P1 Pt12 Si5 in No. 123 by r2SCAN → calculated band gap Eg 0.00 eV
HgCdAs4O12 in C2/m by HSE06 → calculated band gap Eg 3.00 eV
Be1 La2 Li4 O8 Si1 in No. 111 by HSE06 → calculated band gap Eg 5.87 eV
Fe1 Ir1 O8 Ta2 in No. 35 by r2SCAN+U → calculated band gap Eg 0.00 eV
Ag2 Ba1 Se4 Si1 in No. 121 by DD-RSH-CAM with spin-orbit coupling → calculated band gap Eg 1.69 eV [experiment: band gap 1.83 eV (tetragonal)]
Al2 O6 Te1 in No. 62 by DD-r2SCANH with spin-orbit coupling → calculated band gap Eg 5.99 eV
Ag2 O2 Pb1 in No. 15 by DD-r2SCANH with spin-orbit coupling → calculated band gap Eg 2.42 eV
S22 Sn12 V5 in No. 2 by HSE06 → calculated band gap Eg 0.00 eV
Cs1 H1 In2 K4 N1 Na1 S5 in No. 1 by HSE06 → calculated band gap Eg 3.11 eV
As1 Ir15 La16 O48 in No. 1 by r2SCANh → calculated band gap Eg 2.01 eV
In1 O11 P4 in No. 2 by HSE06 → calculated band gap Eg 3.32 eV
Ge1 O6 Zr2 in No. 15 by HSE06 → calculated band gap Eg 5.55 eV
Al3 Hg1 Li1 O12 Si3 in No. 173 by HSE06 → calculated band gap Eg 4.18 eV
As1 Ge18 N23 in No. 6 by HSE06 → calculated band gap Eg 3.30 eV
Ga1 Na1 O2 in No. 62 by HSE06 → calculated band gap Eg 4.26 eV
S3 Se4 Ta21 in No. 25 by r2SCAN → calculated band gap Eg 0.00 eV
Lu3Bi(BO3)4 in R3 by HSE06 → calculated band gap Eg 5.50 eV
Cd2RuCl6 in C2/m by HSE06 → calculated band gap Eg 3.05 eV
Te3 Y2 in No. 166 by r2SCAN → calculated band gap Eg 1.41 eV
B2O3-I by r2SCAN → calculated band gap Eg 7.35 eV [experiment: band gap 9.0 eV (α, hexagonal)]
Li2Mg2Hf3N6 in R-3m by HSE06 → calculated band gap Eg 2.41 eV
Mn1 Ni37 O38 in No. 148 by r2SCAN+U → calculated band gap Eg 2.73 eV
EuZnIn12Se7S7 in R3 by r2SCAN+rVV10 → calculated band gap Eg 0.19 eV
Al1 As6 Cu3 Ga7 In1 S6 in No. 25 by r2SCAN → calculated band gap Eg 0.57 eV